Computed values

Crystal	System	Functional	Remark	Result
the gas-phase dissociative ionization e⁻ + Ti(NHtBu)(OMe)3 → Ti(OMe)3⁺ + NHtBu + 2 e⁻	-	B2GP-PLYP-D3(BJ)//ωB97X-D3(BJ)	not checked against measurements	0 K thermochemical threshold energy 9.85 eV
gas-phase ligand exchange via proton transfer MoF₅ + CH₃CH(CH₃)OH → Mo(CH₃CH(CH₃)O)F₄ + HF	-	PW6B95-D3(BJ)//ωB97X-D3(BJ)	the same calculation in ωB97M-V missed its lab check on activation energies	ΔH‡(298 K) relative to separated reactants on the doublet surface -28.7 kJ/mol
solid Er(C9H15O2)3(bipy) (C9H15O2 has SMILES CC(C)C(=O)C=C([O-])C(C)C)	molecular crystal, space group P-1, 4 formula units per primitive cell	rev-vdW-DF2	this method missed its lab check on differences between like compounds; this functional's sublimation energies depend on the pseudopotentials	sublimation energy excluding zero-point and thermal contributions 190.5 kJ/mol; subl. enthalpy (298 K, ΔE_static − 2RT approximation) 185.5 kJ/mol; crystal dissociation energy into unrelaxed monomers 213.4 kJ/mol; intramolecular energy change on going from the crystal conformation to the relaxed gas-phase conformation -22.9 kJ/mol
initially bare Rh(111), after adsorbing 12.1 I per nm²	removal of one surface atom as RhI3(g), 0.75 nm² cell	RPBE//r2SCAN+rVV10	not checked against measurements; a rebuilt layer, which a real surface needn't reach; an upper bound; r2SCAN+rVV10's magnetism here may be an artefact	lowest removal energy found among the sites, with any ligands supplied by the surface 0.92 eV